Calculated properties

r2SCAN run on AlMg3Sc4 in P4/mmm (remark: the magnetic order is undecided) finished: net moment = 0.10 μB/atom
r2SCAN run on Cl2CsKO8 in P2_1/m finished: net moment = 0.00 μB/atom
r2SCAN run on CoNa3O3 in P-1 finished: net moment = 0.00 μB/atom
HSE06 run on MgO8Te3 in C2/c finished: net moment = 0.00 μB/atom
r2SCAN run on Ba3F16Mg4Sr in Cm finished: net moment = 0.00 μB/atom
r2SCAN run on N6Nb5 in P6_3/mcm finished: net moment = 0.00 μB/atom
r2SCAN run on Hf2SbSc in I-4 finished: net moment = 0.00 μB/atom
r2SCAN run on ordered Hf0.25Ti0.75C in Cmmm finished: net moment = 0.00 μB/atom
r2SCAN run on Ge2NiSr in Cmcm finished: net moment = 0.00 μB/atom
r²SCAN+rVV10 run on CdHg2Se2Te in I-4m2 finished: net moment = 0.00 μB/atom
r2SCAN run on Ag2CdGa2Se8Zn3 in P1 finished: net moment = 0.00 μB/atom
r²SCAN+rVV10 run on AcSb in Fm-3m finished: net moment = 0.00 μB/atom
r²SCAN+rVV10 run on B1 CaTe finished: net moment = 0.00 μB/atom
r2SCAN run on NTi4 in C2/m finished: net moment = 0.00 μB/atom
r²SCAN+U run on GdMoO6Sr2 in P2_1/c finished: net moment = 0.00 μB/atom
r2SCAN run on AuCd3 in P6_3cm finished: net moment = 0.00 μB/atom
r2SCAN run on Ta4CoC2 in P63/mmc finished: net moment = 0.00 μB/atom
r2SCAN run on Cd2MoO7Se in P2_1 finished: net moment = 0.00 μB/atom
r2SCAN run on AlSr2Zn3 in P-6m2 finished: net moment = 0.00 μB/atom
HSE06 run on MoN2Ti in P-6m2 (remark: the magnetic order is undecided) finished: net moment = 0.08 μB/atom
r²SCAN+rVV10 run on HgNb6Te8 in P-3 finished: net moment = 0.00 μB/atom
r²SCAN+rVV10 run on AlMn3Nb2 in P6_3/mmc finished: net moment = 0.00 μB/atom
r²SCAN+rVV10 run on Br7Hg3Rb in C2/m finished: net moment = 0.00 μB/atom
r²SCAN+rVV10 run on AsIn3S3 in R3m finished: net moment = 0.00 μB/atom